First-principles data

cubic SnC₇ (P-43m), substitutional antimony impurity at the tin site, 1/4 substitution by DFT-LDA (remark: doubtful: the cell isn't fully relaxed) → substitutional energy 2.17 eV
SnGeO4 (Cmmm), Sb substituting for Ge, 1 in 4 by PBE+U → calculated gap between the highest occupied and lowest unoccupied levels 0.000 eV